At the rSCAN level, HfWN2 in P3m1 (remark: doubtful: it includes the strain energy of another functional's geometry) shows a ΔH$_f$ of -0.78 eV per atom.

According to r²SCAN, Sn4GeSi3 in Pmm2 has a ΔH$_f$ of 0.13 eV per atom.

According to PET-OMAD-S (machine-learned potential), ScAlP$_2$ in P3m1, #156 has a ΔH$_f$ of -0.70 eV per atom.

At the GGA-PBE level, Pt2P in P4/nmm shows a ΔH$_f$ of -0.12 eV per atom.

At the vdW-DF level, ordered Ta$_{0.5}$Nb$_{0.5}$MoAl$_6$ in Pmmm, #47 (remark: doubtful: it includes the strain energy of another functional's geometry) shows a ΔH$_f$ of -0.29 eV per atom.

At the r2SCAN+rVV10 level, AlB$_7$P$_8$ in Imm2, #44 (remark: doubtful: it includes the strain energy of another functional's geometry) shows a ΔH$_f$ of 0.09 eV per atom.

At the WC level, zincblende AlAs in F$\bar{4}$3m, #216 shows a ΔH$_f$ of -0.48 eV per atom. When it is measured, the formation enthalpy is -27 kcal/mol.

At the GGA-PBEsol level, HfTaSi$_4$ in F222, #22 shows a ΔH$_f$ of -0.59 eV per atom.

At the PBEsol+D3(BJ) level, BiSbSe$_3$ in Immm, #71 (remark: doubtful: it includes the strain energy of another functional's geometry) shows a ΔH$_f$ of -0.07 eV per atom.

According to PW91, Y$_2$PN in P4/mmm, #123 has a ΔH$_f$ of -1.41 eV per atom.

At the PET-MAD-S 1.6 (machine-learned potential) level, CdRuP2 in R3m shows a ΔH$_f$ of -0.05 eV per atom.

According to SevenNet-l3i5 (machine-learned potential), Sr$_2$ZrSnO$_6$ in P4/mbm, #127 has a ΔH$_f$ of -2.73 eV per atom.

At the PET-OMat-S+D3(BJ) (machine-learned potential) level, IrSbTe in Pca2$_1$, #29 shows a ΔH$_f$ of -0.45 eV per atom.

According to r²SCAN, ordered BaTi$_{0.5}$Zr$_{0.5}$O$_3$ in P4/mmm, #123 (remark: doubtful: it includes the strain energy of another functional's geometry) has a ΔH$_f$ of -3.50 eV per atom.

At the r²SCAN level, Mn6AlBSb in P-6 (remark: doubtful: it includes the strain energy of another functional's geometry) shows a ΔH$_f$ of -0.04 eV per atom.

According to PET-MAD-S 1.6 (machine-learned potential), B$_3$NAsSb in P3m1, #156 has a ΔH$_f$ of 0.38 eV per atom.